Calculated properties

Within r2SCAN, monoclinic Sr2YScS4 in P2/m, #10 is found to have a ρλ figure of merit along the worst transport axis of 24.3 ×10⁻¹⁶ Ω m².
Within r2SCAN, TaW in P21/m is found to have a volume-normalized absorption cross section of a small nanosphere in water (400–700 nm) of 13 μm²/μm³ and a volume-normalized absorption cross section of a small nanosphere in water (700–1350 nm) of 5.0 μm²/μm³.